Calculations on CaCu2GaGe in #44 with DFT-HSE06 yield a DOS near E_F (about ±0.2 eV) of 0.310 states/eV per atom. Calculations on the (110) face of Hf2MoPd in #225 (4.6 Å thick film) with DFT-r2SCAN (remark: doubtful) yield a DOS near E_F (about ±0.2 eV) of 0.651 states/eV per atom.